GGA-PBEsol run on Al4P3N [Pm-3m] (remark: doubtful: the cell and its end members may not have kept one structure) finished: enthalpy of mixing ΔH_mix from the Fm-3m end members AlN and AlP = 383.9 meV per atom